r²SCAN+rVV10 gives WS2 (tungsten disulfide) (P6_3/mmc) (2H, relaxed (pure) shear in the (0001)[1-100] system) a relative volume change at 5.7% shear strain of 0.7 %, a relative volume change at 6.1% shear strain of 0.7 % and a relative volume change at 7% shear strain of 0.9 %.
r2SCAN meta-GGA predicts that NbSi2 (P6222) (C40 structure, in tension along [0001], other stresses relaxed) has a volumetric strain at a tensile strain of 1% of 0.6 %, a volumetric strain at a tensile strain of 2.5% of 1.5 %, a volumetric strain at a tensile strain of 5% of 3.1 %, a volumetric strain at a tensile strain of 7.5% of 4.6 %, a volumetric strain at a tensile strain of 10% of 6.2 % and a volumetric strain at a tensile strain of 12.5% of 8.0 %.